DFT results

At the PBEsol level, the (0001) facet of Bi2 La1 Mg2 (space group No. 164) shows a vacuum work function of 3.17 eV.